First-principles data

compound  system  theory  remark  total ionization cross section at an incident electron energy of 12 eV [Å²]  total ionization cross section at an incident electron energy of 15 eV [Å²]  total ionization cross section at an incident electron energy of 20 eV [Å²]  total ionization cross section at an incident electron energy of 30 eV [Å²]  total ionization cross section at an incident electron energy of 50 eV [Å²]  total ionization cross section at an incident electron energy of 70 eV [Å²]
gaseous MoCl6  name: molybdenum hexachloride  binary-encounter-Bethe (BEB) theory on Hartree-Fock orbitals with an ωB97M-V threshold  not checked against measurements; Hartree-Fock's electronic state may differ from DFT's  0.286  2.30  7.50  14.7  20.6  21.7